{"formula": "Si-C bond oxidation in Si(OSiH3)2(OH)-CH3 (cluster model of a low-k organosilicate) by HO2⁻, aqueous phase", "case": "3 further explicit waters, etchant at 1 mol/L, multistep oxidation", "xc": "r2SCAN-D4/SMD//B3LYP-D4", "remark": "this method missed its lab check", "Gibbs energy barrier at 25 °C (largest rise from the reactants or any minimum reached first) [kJ/mol]": 77.3, "log10 of the Eyring rate per bond in s⁻¹ (25 °C, 1 mol/L of etchant)": -0.7}
{"formula": "Al3Ta", "sg": "I4/mmm, tetragonal", "case": "added Ta atom, having taken the site of one Al, which it pushed off, D022 structure", "xc": "PBEsol + defect scattering theory", "remark": "not checked against measurements; only the initial slope, as a whole at.% may add far less; may not be converged with the cell's size; a host atom left its site as it relaxed; spin-orbit coupling would change it", "residual resistivity in the dilute limit (averaged over directions) [μΩ cm per at.%]": 171}
{"formula": "SiH(NMe2)3 adsorbed on amorphous HfO2 with 6.7 F per nm²", "case": "coverage 0.84 per nm², intact", "xc": "r2SCAN+rVV10", "remark": "one small patch, and a learned potential made the glass; the surface is metastable, as it has a lower form", "net Bader charge on the adsorbate [e]": 0.18, "vacuum level shift on adsorption [eV]": -1.25}
{"formula": "one Al adatom on strained Cu(100) (ε_xx = ε_yy = +1.5%)", "xc": "r2SCAN+rVV10", "remark": "this method missed its lab check on metal adatoms", "adsorption energy from the free atom (negative if bound) [eV]": -3.813}
{"formula": "polar orthorhombic HfO2 (space group Pca2_1) with 6.25% of the cations replaced by Y and 6.25% by Nb", "case": "(001) film at 0% biaxial strain, one quasi-random Hf28Y2Nb2O64 cell, uniform polarization reversal with oxygen crossing the cation planes, through Pbcm", "xc": "GGA-PBEsol", "remark": "the same calculation in r2SCAN+rVV10 missed its lab check; real films switch at far lower fields", "intrinsic coercive field from the path's steepest slope (forward) [MV/cm]": 17.9, "intrinsic coercive field from the path's steepest slope (backward) [MV/cm]": 17.8}
{"formula": "amorphous gallium-zinc oxide (1:2 Ga:Zn)", "case": "Ga atom (bonded to 5 O at 1.84 to 2.14 Å), defect-free, quenched sample 5", "xc": "r²SCAN", "remark": "such values missed their lab check; a learned potential made the glass", "quadrupole coupling C_Q of ⁷¹Ga [MHz]": -23.5, "field-gradient asymmetry η": 0.36}
{"formula": "amorphous indium-zinc oxide (1:2 In:Zn)", "case": "In atom (bonded to 6 O at 2.12 to 2.37 Å), defect-free, quenched sample 3", "xc": "HSE06 on r2SCAN geometries", "remark": "such values missed their lab check, which had only other elements; a learned potential made the glass", "quadrupole coupling C_Q of ¹¹⁵In [MHz]": 193}
{"formula": "bare MgO(100)", "case": "Si atom (bonded to 2 H and 2 N, and to O of the surface) of intact adsorbed SiH2(NEt2)2, coverage 0.57 per nm²", "xc": "HSE06 ΔSCF on r2SCAN+rVV10 geometries", "remark": "its lab check passed, but had no case like this", "core-level Si 2p3/2 binding energy (from the vacuum level of the adsorbate-free surface, calibrated to one measured line) [eV]": 105.34}
{"formula": "reaction Ni(CH2CHCH2)* → Ni* + CH2CHCH2* on Al-terminated NiAl(100)", "xc": "optB88-vdW//rev-vdW-DF2", "remark": "the same calculation in rev-vdW-DF2 missed its lab check", "activation barrier from the adsorbed reactant [eV]": 0.69}
{"formula": "a-InGaZnO (In:Ga:Zn = 2:1:2)", "case": "random O atom, defect-free", "xc": "r2SCAN with half a core hole", "remark": "such values missed their lab check; a learned potential made the glass", "onset of the O K-edge absorption (where the cross-section reaches 0.25 Mb, with 1 eV broadening, calibrated to ZnO's measured peak, mean over 56 sites) [eV]": 531.86, "onset of the O K-edge absorption (where the cross-section reaches 0.25 Mb, with 1 eV broadening, calibrated to ZnO's measured peak, lowest of 56 sites) [eV]": 530.82, "onset of the O K-edge absorption (where the cross-section reaches 0.25 Mb, with 1 eV broadening, calibrated to ZnO's measured peak, highest of 56 sites) [eV]": 533.02, "scatter (1σ) of the onset of the O K-edge absorption (over 56 sites) [eV]": 0.59, "onset of the O K-edge absorption (where the cross-section reaches 0.25 Mb, with 1 eV broadening, calibrated to ZnO's measured peak, mean over the 5 sites where it's bonded to 2 Ga and 1 Zn) [eV]": 532.68}
{"formula": "diamond cubic Si", "sg": "Fd-3m", "case": "Au on Si's site next to Se on Si's site, charge 0, spin 1/2, about Cs symmetry, nucleus: Si with 4 Si at 2.35 to 2.36 Å, 5.82 Å from the atom with the most spin, mean of 2 alike", "xc": "PBEsol on HSE06 geometries", "remark": "not a gapped ground state in this method; sensitive to the k-mesh", "net spin on the atom (in its Voronoi cell) [electrons]": 0.014}
{"formula": "hydroxylated α-Al2O3(0001) surface with 15.3 bridging OH groups per nm²", "case": "band of the rock of CH3 bonded to Si (the highest in wavenumber of 3 such; one mode per cell) at the reacting site after the step O-H* + O-SiMe2(NMe2)* → (O)2SiMe2* + HNMe2 (earlier: SiMe2(NMe2)2 binds at O-H and loses NMe2 as HNMe2), 1.4 nm² cell", "xc": "r2SCAN+rVV10", "remark": "not checked against measurements; the product may have lower forms", "infrared intensity (per cell, field normal to the surface) [km/mol]": 0.0}
{"formula": "the reaction CH3CH* → CH3C* + H* on Rh(100)", "xc": "harmonic transition-state theory on rev-vdW-DF2", "remark": "this method missed its lab check on barriers", "log10 of the forward rate constant in s⁻¹ (200 °C)": 13.0, "log10 of the forward rate constant in s⁻¹ (300 °C)": 13.1, "log10 of the forward rate constant in s⁻¹ (400 °C)": 13.1, "log10 of the backward rate constant in s⁻¹ (300 °C, per site at unit coverages)": 4.9}
{"formula": "cubic In2O3", "case": "pair made of an aluminum-on-indium substitution and an aluminum-on-indium substitution, charge +1, spin 1/2, on the In site with 6 O at a mean 2.18 Å and the In site with 6 O at a mean 2.19 Å, about C1 symmetry, nucleus: Al with 5 O at 1.84 to 1.95 Å, part of the defect, 2.85 Å from the atom with the most spin", "xc": "HSE", "quadrupole coupling eQVzz/h of ²⁷Al [MHz]": 6.38, "field-gradient asymmetry η": 0.14, "net spin on the atom (in its Voronoi cell) [electrons]": -0.001, "net p spin on the atom (in its PAW sphere) [electrons]": -0.001}
{"formula": "Ti2N", "sg": "P4_2/mnm, tetragonal", "case": "anti-rutile-type structure, in tension along [100], other stresses relaxed", "xc": "r²SCAN", "remark": "not checked against measurements", "engineering tensile strain at the peak stress [%]": 30}
{"formula": "wurtzite BeO", "sg": "P6_3mc, hexagonal", "case": "pair made of a boron-on-beryllium substitution and interstitial hydrogen, charge -2, atom: Be with 3 O at 1.56 to 1.71 Å, 1 B at 1.85 Å and 1 Be at 2.09 Å, 1.9 Å from the defect", "xc": "PBEsol ΔSCF on r2SCAN geometries", "remark": "such values missed their lab check, which had only other elements", "core-level Be 1s binding-energy shift (relative to the perfect crystal) [eV]": -3.16}
{"formula": "vacuum-separated HfO2 (001) slab containing 6 cation planes and constructed from the antipolar orthorhombic structure (space group Pbca)", "case": "indexed on a 10.0 × 5.2 × 5.0 Å cell, bare, doped with 1 La for Hf and 1 interstitial H per 52 Å² cell, dopants in the second cation layer", "xc": "r2SCAN on r2SCAN+rVV10 geometries", "remark": "the same calculation in r2SCAN+rVV10 missed its lab check; includes a move of the H to the surface; includes a rearrangement of a face with the dopants in the middle", "segregation energy from the film's middle (negative if favorable) [eV per La]": -1.114}
{"formula": "As vacancy near the interface of pseudomorphic In0.5Ga0.5P on GaAs(001)", "case": "7.7 Å into the GaAs from interface 1, at a site bonded to 4 Ga", "xc": "HSE", "remark": "one site in one model", "net spin moment (charge state +3) [μB]": 0.00, "shortest distance across the vacancy, Ga-Ga (charge state +3) [Å]": 4.86}
{"formula": "a Si dangling bond (backed by two Si and one O) with Sb in place of the Si near the interface of HfO2 on Si(001)", "case": "0.6 Å into the Si from interface 2, the lower (001) face of Si against HfO2", "xc": "r²SCAN", "remark": "one site in one model; shallow levels aren't counted", "stable charge across the gap of Si [e]": 0.00}
{"formula": "amorphous In-Ga-Zn oxide (In:Ga:Zn = 1:3:6)", "case": "Zn atom (bonded to 4 O; 3.95 Å from the defect) at interstitial H (charge +1; as a hydroxyl; nearest metals Zn at 2.5 Å, Zn at 2.5 Å, Zn at 2.6 Å, Ga at 3.1 Å and In at 3.6 Å)", "xc": "r²SCAN", "remark": "such values missed their lab check; a learned potential made the glass; includes a lasting rearrangement of the glass", "quadrupole coupling C_Q of ⁶⁷Zn [MHz]": -11.6, "field-gradient asymmetry η": 0.84}
{"formula": "NH2 adsorbed on Ru(10-15) precovered with 1.8 (EtCp) per nm²", "case": "1.69 nm² cell", "xc": "optB88-vdW//rev-vdW-DF2", "remark": "the same calculation in rev-vdW-DF2 missed its lab check on clean surfaces", "formation energy (against NH3(g) and H2(g)) [eV]": -1.11}
{"formula": "Re", "sg": "P6_3/mmc, hexagonal", "case": "free-standing (10-11) slab, 1.9 nm thick,, 18 atomic layers, both faces Re-terminated and cut 0.35 Å above the next layer, 300 K, current along [11-2-3]", "xc": "RPBE on rescaled r2SCAN geometries", "remark": "not checked against measurements", "ballistic conductance per width (Fermi level shifted by -0.2 eV) [G₀/nm]": 18.4, "ballistic conductance per width (Fermi level shifted by -0.1 eV) [G₀/nm]": 18.6, "ballistic conductance per width (Fermi level shifted by +0.1 eV) [G₀/nm]": 16.1, "ballistic conductance per width (Fermi level shifted by +0.2 eV) [G₀/nm]": 17.0}
{"formula": "added helium atom in amorphous Ti35Si22N43", "case": "in one cell, at the highest saddle of the easiest endless path, with nearby atoms N 1.99, Ti 1.99, N 2.03, Ti 2.30, Ti 2.43 Å away", "xc": "r²SCAN", "remark": "a learned potential made the glass", "Bader charge of He [e]": -0.07, "rough partial volume of He [Å³]": 4.7, "change in the cell's magnetic moment on adding He [μB]": -2.04, "largest displacement of a host atom (one of Ti) [Å]": 1.00}
{"formula": "cubic Y2O3", "sg": "Ia-3", "case": "N on O's site next to a vacancy of Y, charge +2, C1 symmetry", "xc": "r²SCAN", "mean distance from N to 2 O neighbours (for the defect's N) [Å]": 1.262, "net spin moment [μB]": 0}